DFT results

At the DFT-PBEsol level, Hf2PbC in #194 shows a relative temperature coefficient of the electron-phonon resistivity, d(ln ρ)/dT, at 300 K of 0.37 % per K.